Compound, Symmetry, Case, Method, Remark, Density of states within about 0.2 eV of the Fermi level [states/eV per atom]
HfSi, P6₃/mmc, "(10-10) surface plane, 9.6 Å slab", PBEsol, doubtful, 0.335
TaNbAsP, Imm2, "(010) surface plane, 5.1 Å slab", optB88-vdW, -, 0.893